Computed values

MgLa2 [I4/mmm]; optB86b-vdW; volume 32.1 Å³/atom
orthorhombic NiGe3S4 [Pmmm]; SevenNet-0 (machine-learned potential); volume 18.2 Å³/atom
orthorhombic CuPt5 [Cmmm]; DFT-PBEsol; reflectance at 589 nm 75.50 %; refractive index at 589 nm 2.099; extinction coefficient at 589 nm 4.967; refractive index at 193 nm 1.501; extinction coefficient at 193 nm 1.284
orthorhombic Sc5Sb [Cmmm], at 2 GPa; MS-PBEl; density of states within about 0.2 eV of the Fermi level 1.467 states/eV per atom